{"formula": "BaGa3InMg", "sg": "P3m1", "xc": "HSE", "density of states within about 0.4 eV of the Fermi level [states/eV per atom]": 0.406}
{"formula": "AlCa2Ga4Zn3", "sg": "P-4m2", "xc": "HSE", "remark": "doubtful", "density of states within about 0.4 eV of the Fermi level [states/eV per atom]": 0.237}
{"formula": "Pt2Ni3Si2", "sg": "C2/m", "xc": "AM05", "density of states within about 0.4 eV of the Fermi level [states/eV per atom]": 0.542}
{"formula": "AlAsGaN", "sg": "Pmn21", "case": "Sn dopant on an Al site, on 1 of 8 sublattice sites", "xc": "rev-vdW-DF2", "density of states within about 0.4 eV of the Fermi level [states/eV per atom]": 0.121}
{"formula": "L12 NbRu3", "case": "Pb dopant on a Nb site, on 1 of 8 sublattice sites", "xc": "r2SCAN+rVV10", "density of states within about 0.4 eV of the Fermi level [states/eV per atom]": 1.078}
{"formula": "PtPdCu6", "sg": "P4/mmm", "case": "neutral Cu-on-Pd antisite, 32-atom cell", "xc": "r²SCAN", "density of states within about 0.4 eV of the Fermi level [states/eV per atom]": 0.350}
{"formula": "Ca5InSi2", "sg": "Fmmm", "case": "neutral Ca on the In site, supercell of 32 atoms", "xc": "HSE", "density of states within about 0.4 eV of the Fermi level [states/eV per atom]": 0.371}
{"formula": "HfN2Zr", "sg": "Pmmn", "case": "Nb dopant on a Hf site, on 1 of 8 sublattice sites", "xc": "HSE12", "density of states within about 0.4 eV of the Fermi level [states/eV per atom]": 0.196}
{"formula": "Ag4CaP2", "sg": "Cmmm", "case": "Si dopant on a P site, with 12.5% silicon", "xc": "MS-PBEl", "density of states within about 0.4 eV of the Fermi level [states/eV per atom]": 0.240}
{"formula": "BiSc7Se2Te2", "sg": "P1", "case": "close dopant pair", "xc": "r²SCAN", "density of states within about 0.4 eV of the Fermi level [states/eV per atom]": 0.807}
{"formula": "AlB2Ir5Mg2", "sg": "P4/mbm", "xc": "mBEEF", "density of states within about 0.4 eV of the Fermi level [states/eV per atom]": 0.289}
{"formula": "Co5Ir3RhTi3", "sg": "P2/m", "xc": "HSE", "density of states within about 0.4 eV of the Fermi level [states/eV per atom]": 0.525}